bare (0001)-oriented cobalt surface, surface Co atom (bonded to H and 9 Co; level with the adsorbate-free surface's top heavy atom; one of 2 alike) beside the adsorbed product of the step H2O → OH* + H* (H2O dissociates at a bond to H), adsorbed at an areal density of 1.19/nm² / r2SCAN on r2SCAN+rVV10 geometries (remark: the product may have lower forms) / Bader charge of Co (ground state) 0.07 e / Bader charge of Co (with the core hole, counting its charge) -0.05 e / local spin moment of Co (ground state) 1.84 μB / local spin moment of Co (with the core hole) 0.49 μB
clean m-ZrO<sub>2</sub>(-111), Co atom (bonded to 7 C, and to Zr of the surface) of intact adsorbed CoCp(CO)2, adsorbed at an areal density of 0.75/nm² / r2SCAN on r2SCAN+rVV10 geometries / Bader charge of Co (ground state) 0.51 e